Simulation summary

Q: What does r²SCAN give for W3Ir on amorphous ZrO2 (remark: a learned potential made the glass; this method failed a lab check: effective work function on HfO₂)?
A: The effective work function (EWF) is 4.099 eV.

Q: What does HSE06 give for TiN(001)/In$_{0.5}$Ga$_{0.5}$As(001) interface with Sb substituted for As (at a coverage of 1.44 × 10¹⁴ atoms cm⁻²) (remark: an idealized interface; the same calculation in r2SCAN failed its lab check on Si and Ge)?
A: The ΔE (substituting for As in bulk In$_{0.5}$Ga$_{0.5}$As, relative to the main interface site) is 0.37 eV, the relative energy (substituting for As in atomic layer 3 of In$_{0.5}$Ga$_{0.5}$As, vs. main interface site) is 0.07 eV and the relative energy E$_{rel}$ at the arsenic site in the 1st atomic plane of In$_{0.5}$Ga$_{0.5}$As (main interface site taken as zero) is 0.00 eV.

Q: What does r2SCAN+rVV10 give for Co(0001) on ZnAl2O4(001) (spinel structure) (remark: this method failed a lab check: a work of adhesion's change between two substrates)?
A: The work of separation W$_{sep}$ is 1.06 J/m², the min(W$_{sep}$, 2γ_metal) is 1.06 J/m² and the contact angle is 126 degrees.

Q: What does r2SCAN+rVV10 give for bcc Cr (100) on a cubic BaSnO$_3$ (100) substrate (remark: this method failed a lab check: work of separation)?
A: The work of separation W$_{sep}$ is 3.32 J/m².

Q: What does r2SCAN+rVV10 give for a Ni (111)/wolframite-structured MgWO$_4$ (010) stack (remark: this method failed a lab check: a work of adhesion's change between two substrates)?
A: The work of separation W$_{sep}$ is 0.86 J/m², the min(W$_{sep}$, 2γ_metal) is 0.86 J/m² and the contact angle is 131 degrees.

Task: estimate the r²SCAN result for the V$_3$B$_2$/6H-SiC (0001) interface.
Answer: interfacial energy γ 2.69 J/m²

Task: estimate the r²SCAN result for the CaRe–amorphous Al$_2$O$_3$ interface (remark: a learned potential made the glass).
Answer: metal work function after separation from the dielectric 2.754 eV and work per unit area to separate the interface without relaxation 2.658 J/m²

Task: estimate the r2SCAN+rVV10 with HSE06 band edges result for cubic BaZrO$_3$ (110) on a monoclinic BiScO$_3$ (010) substrate.
Answer: band offset VBM(BaZrO$_3$) − VBM(BiScO$_3$) -0.44 eV and band offset CBM(BaZrO$_3$) − CBM(BiScO$_3$) 0.65 eV

Task: estimate the a dielectric-dependent hybrid with spin–orbit coupling result for the Sr$_{0.5}$Pb$_{0.5}$Sn$_{0.25}$Ge$_{0.75}$O$_3$/SrHf$_{0.25}$Ge$_{0.75}$O$_3$ heterojunction, (001) orientation, at the in-plane lattice constant of SrHf$_{0.25}$Ge$_{0.75}$O$_3$.
Answer: band offset VBM(Sr$_{0.5}$Pb$_{0.5}$Sn$_{0.25}$Ge$_{0.75}$O$_3$) − VBM(SrHf$_{0.25}$Ge$_{0.75}$O$_3$) 0.775 eV, calculated E$_g$(Sr$_{0.5}$Pb$_{0.5}$Sn$_{0.25}$Ge$_{0.75}$O$_3$) 1.961 eV and calculated E$_g$(SrHf$_{0.25}$Ge$_{0.75}$O$_3$) 4.681 eV

Task: estimate the r2SCAN+rVV10 result for tetragonal ThOTe (001) on a tetragonal ZnP$_2$ (001) substrate.
Answer: work of separation W$_{sep}$ 0.28 J/m², shortest interfacial contact distance 3.28 Å and interface dipole potential -0.15 eV

Q: What does r2SCAN+rVV10 give for pyrite-type CuS$_2$ (100) on a PbFCl-type BaHBr (001) substrate (remark: this method failed a lab check: work of separation)?
A: The work of separation W$_{sep}$ is 0.22 J/m².

Q: What does r2SCAN+rVV10 with HSE06 band edges give for tetragonal BaTiO$_3$ (100) on a hexagonal CuAlO$_2$ (10$\bar{1}$0) substrate?
A: The band offset VBM(BaTiO$_3$) − VBM(CuAlO$_2$) is -1.63 eV and the band offset CBM(BaTiO$_3$) − CBM(CuAlO$_2$) is -1.85 eV.

Q: What does r2SCAN+rVV10 with HSE06 band edges give for trigonal AgScSe$_2$ (10$\bar{1}$0) on a fluorite CaF$_2$ (111) substrate?
A: The band offset VBM(AgScSe$_2$) − VBM(CaF$_2$) is 5.31 eV and the band offset CBM(AgScSe$_2$) − CBM(CaF$_2$) is -2.83 eV.

Q: What does r2SCAN+rVV10 give for a CuZn (110)/B-terminated aluminium diboride-structured AlB$_2$ (10$\bar{1}$4) stack?
A: The work of separation W$_{sep}$ is 2.57 J/m², the min(W$_{sep}$, 2γ_metal) is 2.57 J/m², the contact angle is 54 degrees and the vertical distance across the interface is 1.50 Å.

Q: What does a dielectric-dependent hybrid with spin–orbit coupling give for the Na$_{0.5}$Ag$_{0.5}$TaO$_3$/Ca$_{0.5}$Pb$_{0.5}$SnO$_3$ heterojunction, (001) orientation, at the in-plane lattice constant of NdScO$_3$?
A: The band offset VBM(Na$_{0.5}$Ag$_{0.5}$TaO$_3$) − VBM(Ca$_{0.5}$Pb$_{0.5}$SnO$_3$) is -0.296 eV, the calculated E$_g$(Na$_{0.5}$Ag$_{0.5}$TaO$_3$) is 3.508 eV and the calculated E$_g$(Ca$_{0.5}$Pb$_{0.5}$SnO$_3$) is 3.332 eV.

Q: What does r2SCAN+rVV10 give for tetragonal CuAlSe$_2$ (103) on a tetragonal AgAlS$_2$ (103) substrate, fit 2?
A: The ideal work of separation is 1.73 J/m², the shortest interfacial contact distance is 2.27 Å and the interface dipole energy is -0.41 eV.

Q: What does r2SCAN+rVV10 give for P63/mmc MnBi(10-10) on Pm-3m TiRe(110)?
A: The work of separation W$_{sep}$ is 3.06 J/m², the shortest interfacial contact distance is 2.58 Å and the contact potential difference (CPD) is -0.37 eV.

Task: estimate the r2SCAN+rVV10 with HSE06 band edges result for BiI3 on InSe.
Answer: band offset CBM(BiI$_3$) − CBM(InSe) -0.544 eV

Q: What does r2SCAN with HSE06 band edges give for NiAl on GaSb(001) (remark: this method failed a lab check: a barrier's change between two contacts on one III–V crystal; this method failed a lab check: a barrier's change between two nitrides or other such compounds on Si or Ge)?
A: The electron barrier height is 0.39 eV and the hole barrier height is 0.15 eV.

Q: What does r2SCAN+rVV10 give for α-Ga (001) on a cubic Co$_2$MnSi (111) substrate?
A: The work of separation W$_{sep}$ is 4.12 J/m², the shortest interfacial contact distance is 2.30 Å and the contact potential difference (CPD) is 0.38 eV.

Q: What does r2SCAN+rVV10 give for tetragonal NbP (001) on a cubic Si (111) substrate?
A: The shortest interfacial contact distance is 2.54 Å.

Q: What does r2SCAN with HSE06 band edges give for the crystalline Pt$_3$Ti–amorphous ZrO$_2$ interface (remark: a learned potential made the glass; doubtful)?
A: The hole barrier height is 3.45 eV.

Q: What does r2SCAN+rVV10 with HSE06 band edges give for rhombohedral SrZrN$_2$ (10$\bar{1}$4) covered by hexagonal Ho (10$\bar{1}$1) (remark: this method failed a lab check: a barrier's change between two metals on one substrate; 4f levels left out)?
A: The electron barrier height is -0.29 eV and the hole barrier height is 1.44 eV.

Q: What does r2SCAN+rVV10 with HSE06 band edges give for tetragonal SnO$_2$ (100) on a tetragonal HfO$_2$ (001) substrate?
A: The band offset VBM(SnO$_2$) − VBM(HfO$_2$) is 0.20 eV and the band offset CBM(SnO$_2$) − CBM(HfO$_2$) is -3.26 eV.